{"formula": "Zr₃AgZn₂", "sg": "No. 123", "case": "ε_biax = +0.8% in the (001) plane", "xc": "PET-MAD-S 1.6 (machine-learned potential)", "total energy per atom referenced to zero strain [meV/atom]": 0.207, "mean in-plane normal stress in the tension-positive convention [GPa]": 0.200}
{"formula": "Ru₂CoAl₄", "sg": "No. 166", "case": "+1% strain applied along the [112̄0] axis", "xc": "PET-OMat-S (machine-learned potential)", "total energy per atom referenced to zero strain [meV/atom]": 0.829, "applied uniaxial stress (σ > 0 for tension) [GPa]": 1.847}
{"formula": "Al₃P₂As", "sg": "No. 156", "case": "+0.75% strain applied along the [11̄00] axis", "xc": "WC", "total energy per atom referenced to zero strain [meV/atom]": 0.430, "applied uniaxial stress (σ > 0 for tension) [GPa]": 0.876}
{"formula": "rock-salt ZrN", "sg": "Fm-3m", "case": "-3% biaxial strain in the (111) plane", "xc": "PET-OMat-S (machine-learned potential)", "total energy per atom referenced to zero strain [meV/atom]": 28.15, "mean in-plane normal stress in the tension-positive convention [GPa]": -13.01}
{"formula": "MgCdSSe", "sg": "No. 156", "case": "biaxially strained by -1.5% in the (0001) plane, cell otherwise fixed", "xc": "r²SCAN", "total energy per atom referenced to zero strain [meV/atom]": 5.022, "mean in-plane normal stress in the tension-positive convention [GPa]": -1.978}
{"formula": "CdGa₂O₄", "sg": "No. 111", "case": "ε_biax = -1.2% in the (001) plane", "xc": "GGA-PBEsol", "total energy per atom referenced to zero strain [meV/atom]": 1.832, "mean in-plane normal stress in the tension-positive convention [GPa]": -1.777}
{"formula": "zinc blende GaN", "case": "biaxially strained by -3% in the (110) plane, cell otherwise fixed", "xc": "r²SCAN", "total energy per atom referenced to zero strain [meV/atom]": 33.66, "mean in-plane normal stress in the tension-positive convention [GPa]": -16.24}
{"formula": "AgGaO2", "sg": "I-42d", "case": "+2.4% uniaxial strain along [110]", "xc": "r²SCAN", "total energy per atom referenced to zero strain [meV/atom]": 1.744, "applied uniaxial stress (σ > 0 for tension) [GPa]": 1.710}